Crystal  Space group  System  Method  Remark  Result
removal of one neutral oxygen atom from ClOF⁺ in vacuum to leave ClF⁺  -  -  ωB97M-V//ωB97X-D3(BJ)  not checked against measurements  D(0 K) 3.53 eV
complex formation equilibrium CH4N2O + [Zn(H2O)6]²⁺ ⇌ [Zn(CH4N2O)(H2O)5]²⁺ + H2O in aqueous medium  -  ligand, in any protonation state: urea  DLPNO-CCSD(T)/CBS//B3LYP-D4 plus ωB97M-V/SMD solvation with no outer waters  the same calculation in ωB97M-V/SMD missed its lab check; the method's mean absolute error on like measurements is 9.5 log units  log stability constant (log₁₀ K) at 25 °C 0.1
OH-covered a-SiO2 with 4.1 OH nm⁻²  -  reaction O-H* + SiH2I2 → O-SiH2I* + HI (first ligand exchange), lateral cell area of 1.45 nm²  ωB97M-V//r2SCAN+rVV10  r2SCAN+rVV10 missed its lab check on barriers; one patch of a glass that a learned potential made  activation barrier from the adsorbed state 0.98 eV; transition-state energy relative to the separated reactants 0.23 eV; ΔE‡_rev (adsorbed products) 0.89 eV; overall reaction barrier, maximum energy rise from any state to a subsequent state, including product desorption 0.98 eV
cerium-doped wurtzite Zn0.67Mg0.33O (2.08% of the cation sites) with 2.08% compensating cation vacancies  -  no applied stress, one SQS realization with cell contents Zn30Mg16CeO48, uniformly poled (one domain)  HSE06  the same calculation in r2SCAN+rVV10 missed its lab check  piezoelectric charge coefficient (d33) 12.3 pm/V; piezoelectric charge coefficient (d31) -5.4 pm/V; piezoelectric charge coefficient (d15) -8.5 pm/V; piezoelectric strain coefficient d33,f of a laterally clamped film, along c 7.12 pm/V
H-passivated GaP(001)-2×2, except at the reaction site  -  reaction CH3* → CH3(g) (desorption of a radical) at a surface P atom, one H on each dimer, a neighbouring P bears H, 1.18 nm² cell  HSE06-D3(BJ)//r2SCAN+rVV10  not checked against measurements  desorption energy, ΔE_des 3.38 eV
Hf6NiSb2  No. 189  r2SCAN-optimized geometry  HSE06 + Boltzmann transport with a constant mean free path  the same calculation in r2SCAN missed its lab check; so anisotropic that a polycrystal's value can lie far from the mean  normal Hall coefficient at 295 K (low field along a, negative for n-type conduction) -0.345 ×10⁻¹⁰ m³/C; low-field ordinary Hall coefficient RH at 295 K for B ∥ c 79.3 ×10⁻¹⁰ m³/C; ordinary Hall effect (OHE) coefficient averaged over orientations at 295 K (weak field, negative for electrons) 26.2 ×10⁻¹⁰ m³/C
gaseous CoF3  -  name: cobalt trifluoride  PBE0-D3(BJ)//ωB97X-D3(BJ)  not checked against measurements  VIE 13.14 eV; EA_vert 3.19 eV; electron affinity (adiabatic) 3.62 eV; vertical detachment energy (VDE) of the anion 4.24 eV
t-phase Hf0.5Zr0.5O2 (space group P42/nmc) with 12.5 cation% La and 12.5 cation% Ta  -  no applied stress, one SQS realization with cell contents Hf12Zr12La4Ta4O64  r2SCAN  not checked against measurements; the tetragonal cell is distorted, and is tetragonal only on average  one third of the trace of the optical dielectric tensor 4.85
pristine (-111) facet of m-ZrO2  -  O atom (bonded to C, and to Zr of the surface) of intact adsorbed HCOOH, adsorption density 0.75 nm⁻²  r2SCAN on r2SCAN+rVV10 geometries  at best metastable, as a reacted form is lower  O Bader charge (ground state) -1.26 e; Bader charge of O with the core hole (hole charge included) -0.72 e; Bader electrons gained by the adsorbate upon core-hole creation (overestimates the charge transfer) 0.34
breakup of the free negative ion CoOI2⁻ into CoOI⁻ and I fragments  -  -  ωB97M-V//ωB97X-D3(BJ)  not checked against measurements  D(0 K) 2.21 eV
Ba + Pt system (two neutral atoms in free space)  -  state: lowest found, energy reference: free atoms  scalar-relativistic CCSD(T)  not checked against measurements  V(r = 0.45 Å) 6357.8 eV; V(r = 0.5 Å) 4601.0 eV; V(r = 0.6 Å) 2561.0 eV; V(r = 0.7 Å) 1477.4 eV; V(r = 0.9 Å) 552.6 eV; V(r = 1 Å) 344.1 eV
gaseous SbHCl2  -  name: dichlorohydridoantimony  binary-encounter-Bethe (BEB) theory on Hartree-Fock orbitals with an ωB97M-V threshold  not checked against measurements  peak electron-impact TICS 10.8 Å²; position of the maximum in the electron ionisation cross-section 64 eV
Cu at the Σ5 (001) twist grain boundary in bcc Mo  -  one impurity atom per 0.99 nm²  RPBE  only its sign in r2SCAN was checked against measurements  Rice-Wang strengthening energy per solute atom (positive = strengthening, negative = embrittling), solute left at its as-cleaved site -0.58 eV
fluorinated anatase TiO2(101), with 10.3 F per nm²  -  reaction TiCl* + F* + SiCl4(g) → TiCl2* + SiFCl3(g) at a top Ti atom (originally bonded to 4 O and 2 F), 1.16 nm² cell  HSE06-D3(BJ)//r2SCAN+rVV10  not checked against measurements; a state may be metastable  ligand uptake energy (negative = exothermic) -0.23 eV
polar orthorhombic (Pca21) ZrO2 with Te on 6.25% of the cation sites  -  stress-free, one quasi-random Zr30Te2O64 cell, single domain, axis 1 the long one and 3 along the polarization as counted from fluorite  PBEsol  not checked against measurements  piezoelectric charge coefficient (d33) -1.5 pm/V; piezoelectric charge coefficient (d31) -2.9 pm/V; piezoelectric charge coefficient (d32) -2.5 pm/V; piezoelectric charge coefficient (d15) -3.4 pm/V; piezoelectric charge coefficient (d24) 8.9 pm/V; piezoelectric strain coefficient d33,f of a laterally clamped film, along c -3.36 pm/V
monoclinic gallium oxide  -  C_O, at the O site with 3 Ga neighbors (average distance 1.87 Å), spin moment 0 μB in the 0 charge state and 1 μB in the -1 charge state  r2SCAN  such values missed their lab check  reorganisation energy λ for q = 0, starting at the q = -1 equilibrium geometry 1.41 eV
gas-phase reaction Hf(NEt2)4 + HF → HfF(NEt2)3 + HNEt2  -  -  ωB97M-V//PBE0-D3(BJ)  not checked against measurements; the reactants first form a complex; the barrier from the reactants' complex may be much higher  one-step barrier height in enthalpy at 298 K with respect to the free reactants -42.6 kJ/mol; one-step Gibbs activation energy at 298 K and 1 bar with respect to the free reactants 5 kJ/mol; one-step Gibbs activation energy at 500 K and 1 bar with respect to the free reactants 37 kJ/mol; one-step Gibbs activation energy at 700 K and 1 bar with respect to the free reactants 70 kJ/mol
an O vacancy near the interface of amorphous SiO2 on amorphous InGaZnO4 (model 2)  -  1.3 Å into the amorphous InGaZnO4 from interface 2, at a site bonded to 2 In + 1 Zn  HSE06  one site in one model; shallow levels aren't counted; a lower structure may be missing  lowest-formation-energy charge state across the whole amorphous InGaZnO4 band gap 2 e
CH3CH2CH2 adsorbate on Rh(211)  -  -  rev-vdW-DF2  -  Bader charge on the adsorbate (net) -0.14 e; adsorption-induced work function change at a coverage of one adsorbate per 1.07 nm² -0.38 eV; upper end of the adsorbate's harmonic vibrational spectrum 3000 cm^-1
fourth transition state in the aqueous cleavage of the Si-O bond of Si(OH)3-OAl(OH)2(H2O) (a cluster model of a silicate of Al) by water (helped by H3PO4)  -  3 further explicit waters, etchant at 1 mol/L, associative path; at this point: Si-O breaks  ωB97M-V/SMD//B3LYP-D4  -  Si–O(leaving group) Wiberg bond index 0.22; intrinsic atomic orbital (IAO) charge on the Si center 1.90 e; leaving O atom charge (IAO) -0.91 e
CF3COOH precursor or reactant on an unpassivated β-Mo2N(001) surface  -  not dissociated, surface concentration 0.69E14 cm-2  r2SCAN+rVV10  the surface is metastable, as it has a lower form  E_def(surface) 0.30 eV; E(adsorbate in adsorbed geometry) − E(relaxed free adsorbate) 3.35 eV; ΔE_int of the deformed adsorbate and slab -6.17 eV; nonlocal dispersion contribution to the adsorption energy -0.45 eV
amorphous 3:1:2 indium-gallium-zinc oxide  -  O atom (bonded to 1 In, 1 Ga and 2 Zn; 2.76 Å from the defect) at interstitial H (charge +1; as a hydroxyl; nearest metals Zn at 2.3 Å, Zn at 2.4 Å, In at 2.6 Å, In at 2.6 Å and In at 2.8 Å)  r2SCAN  not checked against measurements; a learned potential made the glass; without the cell's charged background, about 0.2 eV higher per unit of positive charge; with the core hole its sign may differ  initial-state O 1s core-level shift (CLS) from the mean O binding energy in the defect-free film 0.64 eV; O 1s binding energy shift in the initial-state approximation, relative to the same atom without the defect 0.17 eV
Cu2O(100) model of Cu native oxide with 5.6 bridging OH nm⁻² compared with amorphous SiO2 with 4.1 OH nm⁻²  -  initial uptake of (ethylcyclopentadienyl)(pyrrolyl)ruthenium with no inhibitor, precursor gas at 10 Pa  transition-state theory on optB88-vdW//r2SCAN+rVV10 (no better than guessing on published processes)  r2SCAN+rVV10 missed its lab check on sticking probabilities; first steps on ideal surfaces, not a film's selectivity; one patch of a glass that a learned potential made; the limits are for a further step that takes 1 s or no time; the slab has a lower form; this approach missed its lab check on selectivity; uptake on SiO2 is rough; uptake on oxidised Cu may be too high  lower bound on log₁₀(r_Cu,ox/r_SiO2) for oxidized Cu at 250 °C -6.8; log10 of the oxidized-Cu/SiO2 uptake rate ratio, upper limit, at 250 °C -4.4
lithium vacancy on the (111) surface of AuCu3-type Al3Li with mixed Al/Li termination  -  lowest-energy displacement pattern found for the top atoms in the termination's own unit cell  r2SCAN  not checked against measurements; its lowest form is Al vacancy plus Al on Li's site; this form of the face wouldn't be stable in equilibrium  effective formation energy E_f,eff at T = 300 °C, referenced to the stoichiometric bulk 0.56 eV
B + Ca system (two neutral atoms in free space)  -  lowest electronic state found, head-on collision, vs. center-of-mass energy  scalar-relativistic LDA  not checked against measurements  minimum approach distance at an energy of 1 eV 1.656 Å; minimum approach distance at an energy of 3 eV 1.481 Å; minimum approach distance at an energy of 10 eV 1.194 Å; minimum approach distance at an energy of 30 eV 0.956 Å; minimum approach distance at an energy of 100 eV 0.719 Å; minimum approach distance at an energy of 300 eV 0.4909 Å
amorphous 1:1:4 indium-gallium-zinc oxide  -  O atom (neighbours Zn at 1.95 Å (which has 4 O), Zn at 2.09 Å (4 O), Zn at 2.12 Å (5 O), In at 2.13 Å (5 O)), pristine, quenched model 1, 1 eV broadening, energies calibrated against the measured ZnO peak  r2SCAN with a full core hole  not checked against measurements; a learned potential made the glass  cross section at the 1st of 2 maxima in the O K-edge NEXAFS spectrum 1.17 Mb; cross section at the 2nd of 2 maxima in the O K-edge NEXAFS 0.35 Mb
Sn + W system (two neutral atoms in free space)  -  state: lowest found, energy reference: free atoms  scalar-relativistic LDA  not checked against measurements; lacks spin-orbit coupling, which matters here  V(r = 1.1 Å) 178.6 eV; V(r = 1.2 Å) 116.4 eV; V(r = 1.3 Å) 75.94 eV; V(r = 1.4 Å) 49.32 eV; V(r = 1.5 Å) 31.49 eV; V(r = 1.6 Å) 19.73 eV
clean W(110)  -  reaction [C4H10O3P]* + Mo(CO)6 → [C4H10O3P]Mo(CO)5* + CO at a full inhibitor layer of butylphosphonic acid (bound by BuPO3H2 → PC4H10O3* + ½ H2; 5.4 per nm²), less one molecule per cell,, 1.48 nm² periodic slab, gas held at 10 Pa  transition-state theory on rev-vdW-DF2//r2SCAN+rVV10  not checked against measurements; a higher saddle may lie on the way; from a constrained structure, not a true saddle; the reference layer relaxed to a lower form; with estimated vibrations  Arrhenius Ea of the reaction from the adsorbed state at 250 °C 1.84 eV; log k (base 10, k in s⁻¹) for the surface reaction from the adsorbed state at 250 °C -7.7; decadic logarithm of the reaction probability per incident molecule at 250 °C -22.5
S substituting for W at the coincidence interface of tetragonal WSi2(110) with Si-terminated 3C-SiC(111)  -  most stable site, one solute atom per 0.71 nm², matched at 4:9 surface cells, rotated by 0.2°, SiC strained by -1.7% and -2.5%  r2SCAN  an idealized interface, with no sites tried inside the SiC  nearest Si neighbor distance of the S solute 2.17 Å; nearest C neighbor distance of the S solute 2.91 Å; net atomic charge of the S solute (Bader) -1.58 e; Voronoi volume of the S solute 15.6 Å^3
the gas-phase dissociation Mg(NHMe)2 → Mg(NHMe) + NHMe  -  -  PBE0-D3(BJ)//ωB97X-D3(BJ)  not checked against measurements  D_0 2.94 eV
hydrogenated amorphous silicon carbon nitride (SiCN:H) with 21 at.% H (model composition Si46N32C26H28)  -  reaction Si-H + NH3 → Si-NH2 + H2 of one molecule with one Si-H bond, for a representative 1.48 Å bond between the Si under attack (bound to 1 H, 1 N, 2 C) and the leaving-group H (bound to 1 Si)  PBE0-D3(BJ) on r2SCAN+rVV10 geometries  not checked against measurements; the glass is a bond-switching model; this glass's gap and easiest reactions may be those of defects  relative energy ΔE of the reactant complex (free gas + empty glass = 0) -0.44 eV
Zn/O co-substituted wurtzite GaN (8.33% of cation sites Zn, 8.33% of anion sites O)  -  no applied stress, one quasirandom Ga44Zn4N44O4 supercell, single-domain homogeneous reversal by way of the h-BN-type structure  PBEsol  not checked against measurements  activation barrier for ferroelectric switching 422.1 meV per formula unit; ΔE between final and initial polarization states, E_final − E_initial, with dopants kept on their original sites 0.1 meV per formula unit